Calculated properties

[VO₂(C₆H₅O₂)(OH)]⁻(aq), tetrahedral, singlet, ligand bound by 1 phenolic O, protonated at phenolic O; ligand, in any protonation state: catecholate by ωB97M-V/SMD//B3LYP-D4 with no outer waters -> Wiberg bond order from V to the ligand's phenolic O 0.66, Wiberg bond index between vanadium and the oxo oxygen 1.71, V–OH Wiberg bond index 0.78